DFT-PBEsol gives Al3Ga3N4As2 [P3m1] (+1.6% biaxial strain in the (0001) plane) a density of states within about 0.4 eV of the Fermi level of 0.119 states/eV per atom, an energy relative to the unstrained cell of 4.431 meV/atom and a mean in-plane stress, positive in tension of 3.406 GPa.
DFT-PBE gives AlGa2P3 [I-4m2] a calculated band gap of 1.6 eV.
DFT (LDA) gives monoclinic ScNbP₂I₂ [Pm] (remark: doubtful: it includes the strain energy of another functional's geometry) an energy of formation of -0.8 eV per atom.
PBE+D3(BJ) gives monoclinic Bi₅Sb₃Se₁₂ [Pm] (+5.4% [100]/[010] shear strain) a calculated smallest direct gap of 0.880 eV.
DFT-PBEsol gives AlB2-type scandium diboride (uniaxial strain ε = -1% along [1-100]) a mean transverse strain of 0.127 %.
DFT-PBE gives trigonal Fe₄Ta₂O₉ [P-3c1] (ε_biax = -1.5% in the (0001) plane) a volume of 11 Å³ per atom.
DFT-PBEsol predicts that BSbO4 [I41/amd] has a hole mass (harmonic mean over directions) of 1.707 m_e, a shear modulus (Hill average) of 129.4 GPa, a Young's modulus (Hill average) of 326.5 GPa, an elastic constant C11 of 443.7 GPa and an elastic constant C12 of 12.10 GPa.
rSCAN gives zinc-blende SiGe [F-43m] a volume of 21 Å³ per atom.